Formula	Symmetry	Case	Theory	Result
rock-salt strontium polonide	-	temperature: 300, bands: hse06, carriers: electrons, doping: 19	r²SCAN's bands fitted to HSE06's (with spin-orbit coupling)	input bandgap (HSE06+SOC) 1.37 eV
Rb<sub>2</sub>CuAl<sub>3</sub>Te<sub>6</sub>	C2/c	-	r²SCANh	calculated E<sub>g</sub>^dir 2.75 eV; ρ 4.36 g/cm3; ΔE vs. competing phases -1 meV per atom